When cubic ZnRu₂V (Fm3̄m) is calculated with vdW-DF-cx, the DOS within ~0.2 eV of EF is 0.919 states/eV per atom and the ⟨vF⟩ is 3.229 10⁵ m/s.
We ran DFT (PBEsol) on a (112̄0)-oriented surface of trigonal ZnCuOS (P3m1) (5.0 Å film) and found that its DOS within ~0.2 eV of EF is 0.799 states/eV per atom.
When a (112̄0)-oriented surface of trigonal In₂AgNi₂ (P3m1) (8.6 Å film) is calculated with DFT (LDA) (remark: doubtful), the DOS within ~0.2 eV of EF is 0.642 states/eV per atom.
When a (001)-oriented surface of orthorhombic Ag₂Te₃ (Immm) (5.0 Å film) is calculated with hybrid DFT (HSE06), the DOS within ~0.2 eV of EF is 0.605 states/eV per atom.
When a (100)-oriented surface of tetragonal Ga₂Co₂Y (I4/mmm) (8.0 Å film) is calculated with DFT (LDA), the DOS within ~0.2 eV of EF is 1.134 states/eV per atom.
We ran WC on HfTiSi (P4/nmm) and found that its DOS within ~0.2 eV of EF is 0.821 states/eV per atom.
We ran DFT (r2SCAN) on a (001)-oriented surface of orthorhombic Pd₂GdSi (Pnma) (8.3 Å film) and found that its DOS within ~0.2 eV of EF is 0.420 states/eV per atom, its degree of spin polarisation around EF is 19.95 % and its largest atomic spin magnetic moment is 7.173 μ_B.
We ran r2SCAN+SOC on a (001)-oriented surface of orthorhombic Zn₂Pd₈As (Immm) (13.2 Å film) and found that its DOS within ~0.2 eV of EF is 0.412 states/eV per atom.
When a (112̄0)-oriented surface of hexagonal WNb₂CN₂ (P6̄m2) (7.3 Å film) is calculated with DFT (PBEsol), the DOS within ~0.2 eV of EF is 0.577 states/eV per atom.
When the (10-10) surface of BaAu5 (P6/mmm) (4.0 Å film) is calculated with DFT (PBEsol) (remark: doubtful), the DOS within ~0.2 eV of EF is 0.355 states/eV per atom.
We ran hybrid DFT (HSE06) on a (001)-oriented surface of tetragonal NbZr₂ (P4/nmm) (11.3 Å film) and found that its DOS within ~0.2 eV of EF is 1.081 states/eV per atom.
When tetragonal Ni₇TaAs₂ (I4/mmm) is calculated with SOGGA, the DOS within ~0.2 eV of EF is 0.746 states/eV per atom.